Computed values

Q: What does r²SCAN give for the RhB$_3$S$_3$ (110) surface [#8] (remark: may be polar)?
A: The specific surface energy is 1.08 J/m².

Task: estimate the r²SCAN result for the Pt$_2$PdGa (111) surface [#123].
Answer: specific surface energy 1.41 J/m²

Task: estimate the r²SCAN result for the DyIrSi$_3$ (102) surface [#107].
Answer: specific surface energy 1.53 J/m²

Task: estimate the r²SCAN result for the Pt$_3$Bi$_2$Se$_2$ (310) surface [#199] (remark: perhaps lowered by a distortion).
Answer: specific surface energy 0.61 J/m²

Q: What does GGA-PBE give for the BaRh$_3$B$_2$ (10$\bar{1}$1) surface [#191]?
A: The specific surface energy is 0.95 J/m².

Q: What does r2SCAN+rVV10 give for the CaNiSiH (101) surface [#62] (no spin)?
A: The specific surface energy is 0.97 J/m².

Q: What does r2SCAN+rVV10 give for the K$_3$Au$_5$In (031) surface [#74]?
A: The specific surface energy is 0.65 J/m².

Task: estimate the GGA-PBE result for the (111) surface of BaHg [Pm-3m].
Answer: specific surface energy 0.44 J/m²